DFT results

Within PBEsol, Cu3 Ni1 (P6_3/mmc) (on the lattice of Cu3Al) is found to have a theoretical bandgap energy of 0.00 eV. Experiment gives unstrained Cu0.75Ni0.25 (alloy, Fm-3m) a band gap of 0 eV (metallic, no gap).
Li3 Ni1 (P4/mmm) was studied in PBEsol, where its Debye temperature from elastic constants equals 309.4 K.
Ba1 Cu1 Sn3 (I4mm) was studied in LDA, where its theoretical bandgap energy equals 0.00 eV.
Within HSE06, Al2 Ba1 Hg2 Mg1 (P-3m1) is found to have an average DOS within approximately ±0.2 eV of the Fermi level of 0.374 states/eV per atom.
Within HSEsol, C6 Sr1 (R-3m) is found to have a bulk modulus B of 157 GPa.
Within PBEsol, RhAsS (P213) is found to have a Hill-averaged Poisson ratio of 0.249, an isotropic aggregate VP of 6.411 km s⁻¹, a transverse acoustic velocity vT in polycrystalline form of 3.704 km s⁻¹ and a Debye temperature from elastic constants of 486.7 K.
Within r²SCAN+SOC, Cu2InAlTe4 (I-4) (remark: doubtful: it includes the strain energy of another functional's geometry) is found to have a ΔEf of -0.38 eV/atom.
Cu2 Li1 S3 Se1 V1 (Cm) was studied in HSE06, where its volumetric mass density equals 3.296 g/cm³, its mean nearest-neighbor separation equals 2.249 Å, its lattice constant a equals 7.667 Å, its b lattice parameter equals 7.823 Å, its lattice parameter c equals 6.055 Å and its conventional unit-cell parameter β equals 92.03 °.